DFT results

HSE06 on r²SCAN geometries predicts that an In atom (bonded to 6 O; 3.89 Å from the defect) at an O vacancy holding two H (charge 0; as two H on metals; the missing O was bonded to 2 In and 2 Zn; nearest metals Zn at 2.1 Å, In at 2.3 Å, In at 2.5 Å, In at 3.0 Å and Zn at 3.3 Å) in a-In-Zn-O (cation ratio In:Zn = 2:1) (remark: such values missed their lab check, which had only other elements; a learned potential made the glass; includes a lasting rearrangement of the glass) has a ¹¹⁵In NQCC (C_Q) of -78 MHz.
LAK on r²SCAN geometries predicts that an In atom (with a share of the trapped electrons; neighbours O at 2.17, 2.17, 2.25 and 2.33 Å; nearest metal In at 2.91 Å; 2.66 Å from the defect) at an O vacancy holding one H (charge -1; as H on metal; the missing O was bonded to 3 In and 1 Ga; nearest metals In at 1.9 Å, In at 2.0 Å, Ga at 2.1 Å, In at 2.7 Å and Ga at 3.7 Å) in a-In-Ga-O (cation ratio In:Ga = 3:1) (remark: such values missed their lab check, which had only other elements; a learned potential made the glass; it may ionize in a larger cell; metals trap two of the electrons, and in HSE06 such forms are almost never as stable as charge +1) has a ¹¹⁵In NQCC (C_Q) of -204 MHz and an EFG asymmetry parameter η of 0.18.
LAK on r²SCAN geometries predicts that an In atom (neighbours O at 2.03, 2.08, 2.10 and 2.12 Å; nearest metal In at 3.22 Å; 2.25 Å from the defect) at an O vacancy (charge +2; the missing O was bonded to 4 In; nearest metals In at 2.2 Å, In at 2.4 Å, In at 2.7 Å, In at 2.8 Å and In at 3.5 Å) in amorphous In-Ga-Zn oxide (In:Ga:Zn = 10:1:1) (remark: such values missed their lab check, which had only other elements; a learned potential made the glass) has a ¹¹⁵In NQCC (C_Q) of 413 MHz and an EFG asymmetry parameter η of 0.74.
LAK on r²SCAN geometries predicts that an In atom (bonded to 6 O; 3.12 Å from the defect) at interstitial H (charge +1; as a hydroxyl; nearest metals In at 2.4 Å, In at 2.6 Å, Ga at 3.0 Å, In at 3.1 Å and In at 3.3 Å) in a-InGaZnO (In:Ga:Zn = 3:2:1) (remark: such values missed their lab check, which had only other elements; a learned potential made the glass) has a ¹¹⁵In NQCC (C_Q) of 152 MHz.
r2SCAN gives an In atom (bonded to 6 O at 2.12 to 2.41 Å) in a-InGaZnO (In:Ga:Zn = 4:1:1) (defect-free, melt-quenched sample 7) (remark: such values missed their lab check, which had only other elements; a learned potential made the glass) a ¹¹⁵In NQCC (C_Q) of 136 MHz and an EFG asymmetry parameter η of 0.52.
r2SCAN predicts that an In atom (bonded to 5 O; 3.75 Å from the defect) at interstitial H (charge +1; as a hydroxyl; nearest metals In at 2.6 Å, In at 2.7 Å, In at 2.8 Å, In at 2.9 Å and In at 3.1 Å) in amorphous In-Zn oxide (In:Zn = 5:1) (remark: such values missed their lab check, which had only other elements; a learned potential made the glass) has a ¹¹⁵In NQCC (C_Q) of 213 MHz and an EFG asymmetry parameter η of 0.47.
HSE06 on r²SCAN geometries predicts that an In atom (bonded to 5 O at 2.03 to 2.28 Å) in a-In-Ga-O (cation ratio In:Ga = 2:1) (defect-free, melt-quenched sample 4) (remark: such values missed their lab check, which had only other elements; a learned potential made the glass) has a ¹¹⁵In NQCC (C_Q) of -216 MHz.
HSE06 on r²SCAN geometries gives an In atom (bonded to 5 O; 2.73 Å from the defect) at an O vacancy holding two H (charge +2; as one H on metal and a hydroxyl; the missing O was bonded to 3 In; nearest metals In at 2.2 Å, In at 2.3 Å, In at 2.4 Å, In at 3.2 Å and In at 3.2 Å) in amorphous In2O3 (remark: such values missed their lab check, which had only other elements; a learned potential made the glass) a ¹¹⁵In NQCC (C_Q) of -150 MHz.
HSE06 on r²SCAN geometries gives an In atom (bonded to 5 O; to 6 O without the defect; 2.37 Å from the defect) at an O vacancy (charge +2; the missing O was bonded to 3 In and 1 Ga; nearest metals Ga at 2.3 Å, In at 2.3 Å, In at 2.4 Å, In at 2.7 Å and Ga at 2.9 Å) in a-In-Ga-O (cation ratio In:Ga = 1:2) (remark: such values missed their lab check, which had only other elements; a learned potential made the glass) a ¹¹⁵In NQCC (C_Q) of 254 MHz.
r2SCAN gives an In atom (bonded to 5 O; 3.36 Å from the defect) at an O vacancy (charge +2; the missing O was bonded to 2 Ga and 2 Zn; nearest metals Ga at 1.7 Å, Zn at 2.1 Å, Ga at 2.5 Å, Zn at 2.7 Å and Ga at 3.1 Å) in a-InGaZnO4 at a low density of 4.75 g/cm³ (remark: such values missed their lab check, which had only other elements; a learned potential made the glass; includes a lasting rearrangement of the glass) a ¹¹⁵In NQCC (C_Q) of -416 MHz and an EFG asymmetry parameter η of 0.68.
LAK on r²SCAN geometries gives an In atom (bonded to 5 O; to 6 O without the defect; 2.47 Å from the defect) at an O vacancy holding one H (charge +1; as H on metal; the missing O was bonded to 2 In and 2 Zn; nearest metals Zn at 1.7 Å, In at 2.0 Å, In at 2.6 Å, Zn at 2.8 Å and Zn at 3.0 Å) in amorphous In-Ga-Zn oxide (In:Ga:Zn = 5:1:6) (remark: such values missed their lab check, which had only other elements; a learned potential made the glass) a ¹¹⁵In NQCC (C_Q) of 218 MHz.
HSE06 on r²SCAN geometries gives an In atom (bonded to 4 O; to 5 O without the defect; 2.60 Å from the defect) at an O vacancy (charge +2; the missing O was bonded to 2 In, 1 Ga and 1 Zn; nearest metals Zn at 2.0 Å, Ga at 2.5 Å, In at 2.6 Å, In at 2.7 Å and Ga at 2.8 Å) in amorphous In-Ga-Zn oxide (In:Ga:Zn = 2:1:2) (remark: such values missed their lab check, which had only other elements; a learned potential made the glass) a ¹¹⁵In NQCC (C_Q) of 225 MHz.